YGe(001)/SrBi2Ta2O9(100) was studied in r2SCAN+rVV10 with HSE06 band edges (remark: this method failed a lab check: a barrier's change between two metals on one substrate), where its electron barrier equals 0.63 eV and its hole barrier equals 3.10 eV.
Within r2SCAN+rVV10 with HSE06 band edges, In(001)/Ga2AsP(100) [zincblende (110)] (remark: this method failed a lab check: a barrier's change between two metals on one substrate) is found to have an electron barrier of 1.18 eV and a hole barrier of 0.58 eV.